DFT results

Within DFT-PBEsol, pyrite-type CdSe2 is found to have a Δn (ne − no) of 0.000.
Within EV93, Fr2NiCl6 (Fm-3m) is found to have a Δn (ne − no) of 0.000.
Within DFT-PBEsol, Ti4Co3IrAs4 (P-43m, #215) is found to have a Δn (ne − no) of 0.000.
Within DFT-PBEsol, Sc4MgCdS8 (F-43m) is found to have a Δn (ne − no) of 0.000.
Within DFT (LDA), half-Heusler ZrPdGe (F-43m, #216) is found to have a Δn (ne − no) of 0.000.
Within GAM, Zr4Rh4Sb3As (P-43m, #215) is found to have a Δn (ne − no) of 0.000.
Ti4Au4Al3Tl (P-43m, #215) was studied in DFT-PBEsol, where its Δn (ne − no) equals 0.000.
Li4HfTi3Rh4Pb4 (P-43m, #215) was studied in EV93, where its Δn (ne − no) equals 0.000.
In6Al2PtO8 (Fm-3m, #225) was studied in DFT-PBEsol, where its Δn (ne − no) equals 0.000.
Within DFT-PBEsol, AlSb (F-43m, #216) is found to have a Δn (ne − no) of 0.000.
RbVN2 (Fd-3m, #227) was studied in r2SCAN+D3(BJ), where its Δn (ne − no) equals 0.000.
Within DFT-PBEsol, Zn6GeO8 (Fm-3m) is found to have a Δn (ne − no) of 0.000.
spinel MgSc2Se4 (Fd-3m) was studied in DFT-PBEsol, where its Δn (ne − no) equals 0.000.